formula	space group	functional	mass per unit volume [g cm⁻³]	formation energy with respect to competing phases [meV atom⁻¹]	E_coh [eV atom⁻¹]	electronic density of states at the Fermi level N(EF) [per eV per atom]
Al2Sr3Ge2	No. 71	r²SCAN	3.87	-55	3.51	0.27